Computed values

Formula  Symmetry  Method  Remark  Result
GaN (0001)A (P6_3mc) grown on Li2O (111) (Fm-3m)  -  r²SCAN+rVV10  -  work of separation per unit area 2.70 J m⁻²; shortest interatomic distance across the interface 1.90 Å; interface dipole 2.48 eV
AlB2 (0001) (P6/mmm) grown on Zr3GeO8 (101) (I-42m), lattice match 2  -  r²SCAN+rVV10  -  shortest interatomic distance across the interface 1.84 Å; interface dipole 1.63 eV
Fm-3m Al(110) on Pm-3m Ba3SnO(110)  -  r²SCAN+rVV10  -  work of separation per unit area 1.13 J m⁻²; shortest interatomic distance across the interface 2.64 Å; work function of Al minus that of Ba3SnO 2.54 eV
In (101) coating on HfSiO4 (101)  -  r²SCAN+rVV10  this method failed a lab check: a work of adhesion's change between two substrates  interface separation energy 0.910 J m⁻²; work of adhesion W_ad (at most 2γ_metal) 0.907 J m⁻²
NbN (100) (Fm-3m) grown on GaS (0001) (P6_3/mmc)  -  r²SCAN+rVV10  this method failed a lab check: work of separation  work of separation per unit area 0.753 J m⁻²
Mg3P2 (100) (Ia-3) grown on BaTiO3 (100) (P4mm)  -  r²SCAN+rVV10  -  work of separation per unit area 0.884 J m⁻²; shortest interatomic distance across the interface 2.01 Å; interface dipole -0.285 eV
1L-WS2/Ta (100) interface  -  r²SCAN+rVV10 with HSE06 band edges  the sheet didn't stay whole; this method failed a lab check: a barrier's change between two contacts, against spectra  φ_Bn 0.696 eV; φ_Bp 1.37 eV
Ni2La2Si  Immm  DFT-r2SCAN  -  magnetization M 0.00 μB/atom